Calculated properties

Within PET-MAD-S 1.6 (machine-learned potential), Ca4PdO6 (R-3c, No. 167) ((0001) biaxial strain, ε = -1.2%) is found to have an energy relative to the unstrained structure of 2.478 meV per atom and a mean in-plane normal stress in the tension-positive convention of -2.677 GPa.
Zr3Ti3In2C2 (P-4m2, No. 115) ((001) biaxial strain, ε = +0.75%) was studied in MACE-MPA-0 (machine-learned potential), where its energy relative to the unstrained structure equals 1.516 meV per atom and its mean in-plane normal stress in the tension-positive convention equals 1.854 GPa.
Within GFN1-xTB (tight binding), YIn4N5 (I4/m) (-0.75% biaxial strain in the (001) plane) is found to have an energy relative to the unstrained structure of 4.463 meV per atom and a mean in-plane normal stress in the tension-positive convention of -13.36 GPa.
Within LDA, Na2H2OS (Pm) (+1.6% uniaxial strain along [001]) is found to have an energy relative to the unstrained structure of 0.198 meV per atom and a σ (uniaxial, tension positive) of 0.329 GPa.